Sc2GaAl3 (R-3m) by HSE06 => density of states N(E) averaged over approximately E<sub>F</sub> ± 0.2 eV 0.426 states/eV per atom, G<sub>Hill</sub> 72.89 GPa, E<sub>VRH</sub> 173.4 GPa, elastic constant C<sub>11</sub> 189.6 GPa, elastic constant C<sub>12</sub> 43.08 GPa, elastic constant C<sub>13</sub> 48.14 GPa
rhombohedral IrPtSr<sub>2</sub> (R3m) by LDA => density of states N(E) averaged over approximately E<sub>F</sub> ± 0.2 eV 0.699 states/eV per atom, average electron speed at the Fermi level 3.259 10⁵ m/s
monoclinic CLa<sub>2</sub>NNi<sub>4</sub>Sb<sub>2</sub> (C2/m), under uniaxial strain of -1.5% in the [010] direction by r2SCAN => density of states N(E) averaged over approximately E<sub>F</sub> ± 0.2 eV 0.678 states/eV per atom, E(ε) − E(0) 1.516 meV/atom, uniaxial stress σ (positive in tension) -1.777 GPa
EuSrTi2O6 (I-42m), at 6 GPa by r2SCAN => density of states N(E) averaged over approximately E<sub>F</sub> ± 0.2 eV 0.670 states/eV per atom, spin polarization near the Fermi level 83.45 %, maximum site-projected spin moment 6.376 μB
rhombohedral Co<sub>4</sub>Ga<sub>3</sub>Zn (R-3m) by r2SCAN => density of states N(E) averaged over approximately E<sub>F</sub> ± 0.2 eV 0.303 states/eV per atom
FeNi4 (I4/m) by BEEF-vdW => density of states N(E) averaged over approximately E<sub>F</sub> ± 0.2 eV 1.261 states/eV per atom, spin polarization near the Fermi level -74.06 %, maximum site-projected spin moment 2.727 μB
rhombohedral C<sub>2</sub>GeSi (R3m), -1% (0001) biaxial strain by r2SCAN+rVV10 => density of states N(E) averaged over approximately E<sub>F</sub> ± 0.2 eV 0.205 states/eV per atom, E(ε) − E(0) 3.279 meV/atom, average in-plane stress (σ<sub>xx</sub> + σ<sub>yy</sub>)/2 (tensile > 0) -4.400 GPa
tetragonal Pt<sub>2</sub>Si<sub>2</sub>Zr (I4/mmm) by r2SCAN => density of states N(E) averaged over approximately E<sub>F</sub> ± 0.2 eV 0.614 states/eV per atom
orthorhombic GaNNb<sub>3</sub> (Cmcm), +1.6% (001) biaxial strain by optPBE-vdW => density of states N(E) averaged over approximately E<sub>F</sub> ± 0.2 eV 0.496 states/eV per atom
MoCo (Pm-3m) by TPSS (remark: not the ground state) => density of states N(E) averaged over approximately E<sub>F</sub> ± 0.2 eV 1.071 states/eV per atom, average electron speed at the Fermi level 4.262 10⁵ m/s, spin polarization near the Fermi level 1.09 %, maximum site-projected spin moment 1.596 μB
rhombohedral BiLuO<sub>2</sub> (R-3m), under uniaxial strain of +0.75% in the [0001] direction by PBEsol => density of states N(E) averaged over approximately E<sub>F</sub> ± 0.2 eV 0.132 states/eV per atom, E(ε) − E(0) 0.651 meV/atom, uniaxial stress σ (positive in tension) 1.789 GPa
orthorhombic GeTa<sub>2</sub>Ti (Cmcm) by AM05 => density of states N(E) averaged over approximately E<sub>F</sub> ± 0.2 eV 0.723 states/eV per atom
tetragonal Ni<sub>3</sub>Pd<sub>2</sub>Rh (P4/mmm) by r2SCAN => density of states N(E) averaged over approximately E<sub>F</sub> ± 0.2 eV 1.053 states/eV per atom, spin polarization near the Fermi level -69.43 %, maximum site-projected spin moment 0.993 μB
tetragonal CrNi<sub>3</sub>Pt<sub>4</sub> (I4/mmm), -3.6% uniaxial deformation along [001], cell otherwise fixed by LDA => density of states N(E) averaged over approximately E<sub>F</sub> ± 0.2 eV 1.557 states/eV per atom, spin polarization near the Fermi level 30.79 %, maximum site-projected spin moment 1.707 μB
monoclinic Ni<sub>2</sub>SiV (P2<sub>1</sub>/m) by WC => density of states N(E) averaged over approximately E<sub>F</sub> ± 0.2 eV 0.703 states/eV per atom
tetragonal CrCuGa<sub>2</sub>Ir<sub>2</sub>Zr<sub>2</sub> (P-4m2) by r2SCAN => density of states N(E) averaged over approximately E<sub>F</sub> ± 0.2 eV 0.378 states/eV per atom, spin polarization near the Fermi level 86.62 %, maximum site-projected spin moment 3.311 μB
cubic AuMgY<sub>2</sub> (Fm-3m), constrained to the Y<sub>2</sub>AuZn lattice by r2SCAN => density of states N(E) averaged over approximately E<sub>F</sub> ± 0.2 eV 0.659 states/eV per atom, average electron speed at the Fermi level 4.234 10⁵ m/s, G<sub>Hill</sub> 33.72 GPa, E<sub>VRH</sub> 89.81 GPa, elastic constant C<sub>11</sub> 115.2 GPa, elastic constant C<sub>12</sub> 75.77 GPa
tetragonal Pd<sub>5</sub>Pt<sub>4</sub> (I4/mmm), P = 4 GPa by mTASK => density of states N(E) averaged over approximately E<sub>F</sub> ± 0.2 eV 1.248 states/eV per atom
orthorhombic CoCuS<sub>2</sub>Y<sub>4</sub> (Amm2), -1.5% (001) biaxial strain by LDA => density of states N(E) averaged over approximately E<sub>F</sub> ± 0.2 eV 0.650 states/eV per atom
monoclinic Cu<sub>4</sub>PtRh<sub>3</sub> (P2/m) by r2SCAN => density of states N(E) averaged over approximately E<sub>F</sub> ± 0.2 eV 0.802 states/eV per atom
monoclinic Ag<sub>4</sub>Bi (C2/m) by optB86b-vdW => density of states N(E) averaged over approximately E<sub>F</sub> ± 0.2 eV 0.262 states/eV per atom
tetragonal MgPdPt<sub>4</sub>Sb (P4/mmm), +1.5% (001) biaxial strain by v2-sregTM => density of states N(E) averaged over approximately E<sub>F</sub> ± 0.2 eV 0.391 states/eV per atom
monoclinic AgAuS<sub>2</sub> (C2/m), +2.25% (010) biaxial strain, out-of-plane dimension fixed by r2SCAN+D3(BJ) => density of states N(E) averaged over approximately E<sub>F</sub> ± 0.2 eV 0.077 states/eV per atom, E(ε) − E(0) 4.961 meV/atom, average in-plane stress (σ<sub>xx</sub> + σ<sub>yy</sub>)/2 (tensile > 0) 1.740 GPa
face-centered cubic gold, -1.5% (111) biaxial strain by HSEsol => density of states N(E) averaged over approximately E<sub>F</sub> ± 0.2 eV 0.230 states/eV per atom, average electron speed at the Fermi level 16.62 10⁵ m/s